formula  system  functional  remark  adsorption energy before reaction (negative if bound) [eV]  reaction energy (from the separated reactants to the product) [eV]
amorphous SiO2 surface bearing 4.1 OH per square nanometer  etch step (*O)2SiF2 + COF2(g) → (*O)SiF3 + *OCOF (COF2 breaking the Si-O back bond; once the site has reacted with 1 HF), reacting Si: initial d(Si-F) = 1.57, 1.58 Å, d(Si-O) = 1.59, 1.61 Å, 1.61 Å bond broken, 1.45 nm² supercell  HSE06-D3(BJ)//r²SCAN+rVV10 with a ωB97M-V cluster correction  not checked against measurements; one patch of a glass that a learned potential made; one site of one small amorphous model; the surface is metastable, as it has a lower form  -0.52  -0.53
H-Si(110) surface with each top Si atom singly terminated  etch step (*Si)(*SiH)2SiH + HBr(g) → (*Si)(*SiH)SiHBr + *SiH2 (HBr breaking the Si-Si chain bond), supercell cross-section 1.25 nm²  HSE06-D3(BJ)//r²SCAN+rVV10  not checked against measurements  -0.20  0.01